TlBi2InO6 (space group R3) | DFT-r2SCAN | avg. Bader charge (Tl) 1.59 e | avg. Bader charge (Bi) 1.92 e | avg. Bader charge (In) 1.94 e | avg. Bader charge (O) -1.23 e
H10Ti4V (space group No. 87) | DFT-r2SCAN | avg. Bader charge (Ti) 1.51 e | avg. Bader charge (V) 1.24 e | avg. Bader charge (H) -0.73 e
GeNbPt (space group No. 189) | DFT-r2SCAN | avg. Bader charge (Nb) 1.25 e | avg. Bader charge (Pt) -1.09 e | avg. Bader charge (Ge) -0.16 e
CuYZn2 (space group No. 63) | DFT-r2SCAN | avg. Bader charge (Y) 1.62 e | avg. Bader charge (Cu) -0.77 e | avg. Bader charge (Zn) -0.42 e
Cu3O8Pb2Sr2Y (space group No. 53) | r²SCAN+U | avg. Bader charge (Sr) 1.62 e | avg. Bader charge (Pb) 1.17 e | avg. Bader charge (Y) 2.23 e | avg. Bader charge (Cu) 0.91 e | avg. Bader charge (O) -1.32 e
AtBi6O12 (space group No. 148) | r²SCAN+rVV10 | avg. Bader charge (Bi) 1.96 e | avg. Bader charge (At) 2.98 e | avg. Bader charge (O) -1.23 e
Ti2Ta2Mo (space group C2/m) | DFT-r2SCAN | avg. Bader charge (Ti) 0.95 e | avg. Bader charge (Ta) -0.39 e | avg. Bader charge (Mo) -1.12 e
KO7P2Sc (space group No. 14) | DFT-r2SCAN | avg. Bader charge (K) 0.90 e | avg. Bader charge (Sc) 2.22 e | avg. Bader charge (P) 3.89 e | avg. Bader charge (O) -1.56 e
Fe2GaMn (space group No. 123) | DFT-r2SCAN | avg. Bader charge (Fe) -0.03 e | avg. Bader charge (Mn) 0.29 e | avg. Bader charge (Ga) -0.22 e
BiMg5 (space group No. 155) | DFT-r2SCAN | avg. Bader charge (Mg) 0.51 e | avg. Bader charge (Bi) -2.57 e
B4Ba2Ir3Rh2 (space group No. 69) | DFT-r2SCAN | avg. Bader charge (Ba) 1.25 e | avg. Bader charge (Rh) -0.23 e | avg. Bader charge (Ir) -0.65 e | avg. Bader charge (B) -0.03 e
cubic Laves phase Cu2Mg | DFT-r2SCAN | avg. Bader charge (Mg) 1.56 e | avg. Bader charge (Cu) -0.78 e